Calculated properties

formula, space group, case, theory, remark, result
ordered Ba0.5Sr0.5ZrO3, P4/mmm, -, MS2, -, conduction-band effective mass 0.51 m₀
ordered Sc0.4In0.2Ga0.4N, R-3m, +0.75% biaxial strain in the (0001) plane, LAK, -, calculated E_gap 1.67 eV
MoV3Ti4N4, Pmm2, -, PET-MAD-S 1.6 (machine-learned potential), -, minimum optical phonon frequency ω_min at the Γ point (imaginary modes negative) 139.6 cm⁻¹
Ti4TaZr3Si8, Pmm2, -, r²SCAN, doubtful: it includes the strain energy of another functional's geometry, formation energy from the elements -0.47 eV per atom
arsenic(III) telluride, -, nanosheet, HSE06@PBE, -, calculated E_gap 0.91 eV
GaScO3, R3c, -, HSEsol, -, calculated E_gap 5.59 eV
ordered Ge0.5Si0.5O2, C2221, "+1% biaxial strain in the (010) plane, other dimensions held", GGA-PBEsol, -, minimum optical phonon frequency ω_min at the Γ point (imaginary modes negative) 55.20 cm⁻¹
AuInTe, P63/mmc, -, GGA-PBEsol, -, calculated E_gap 0.00 eV